Computed values

LaAg3Si2 in P6/mmm by MACE-MPA-0 (machine-learned potential) => average volume per atom 20.1 Å^3/atom
HfZrWNb2N5 in Imm2 by GGA-PBE => average volume per atom 11.2 Å^3/atom
Zr3Cu in Pm-3m, under uniaxial strain of -1.5% in the [111] direction, other dimensions fixed by GGA-PBE => mean density of states in a window of roughly ±0.2 eV centred on EF 1.238 states/eV per atom, average Fermi velocity 2.906 10⁵ m/s
hexagonal BaTiO3 in P63/mmc, +2% uniaxial strain along [1-100], other dimensions held by GGA-PBE => lowest ω_opt(Γ) (< 0 if imaginary) -198.1 cm-1
ZnCdSn2O6 in R3, uniaxially strained by +2.4% along [0001] by LAK => computed energy band gap 1.91 eV
Zr4Al2SbP in Pm, +1.5% equibiaxial strain in (001) by GGA-PBEsol => cell length a 5.516 Å, cell length b 3.943 Å, c-axis lattice parameter 7.129 Å, mass density 6.121 g cm⁻³, average nearest-neighbor distance 2.689 Å, shortest center-to-vertex distance in the P coordination polyhedron 2.544 Å
Mg6S3SeTe2 in P3m1 by DFT-LDA => mass density 3.125 g cm⁻³, average nearest-neighbor distance 2.493 Å, cell length a 4.182 Å, c-axis lattice parameter 20.22 Å, avg. NN distance at the Mg site (4 neighbors) 2.558 Å
LiMg2Hg in Fm-3m by GGA-PBE => average volume per atom 19.5 Å^3/atom
Cd4Ni2O7 in Cmce by PBE+U => maximum atom-resolved spin moment 1.420 Bohr magnetons
IrNi3GeSi3 in Pm, -0.75% equibiaxial strain in (001) by GGA-PBEsol => mean density of states in a window of roughly ±0.2 eV centred on EF 0.274 states/eV per atom, energy difference ΔE with respect to the unstrained lattice 1.485 meV/atom, direction-averaged in-plane stress σip (positive for tension) -2.342 GPa
ZrRe2O8, two-dimensional (2D) nanosheet by RPBE => WF 5.10 eV
RbMg2AsSe in I-4m2, -1% biaxial strain in the (001) plane by GGA-PBEsol => cell length a 4.621 Å, c-axis lattice parameter 14.66 Å, mass density 3.055 g cm⁻³, average nearest-neighbor distance 2.662 Å, shortest center-to-vertex distance in the Rb coordination polyhedron 3.267 Å, maximum distance from Rb to its first-shell neighbors 3.267 Å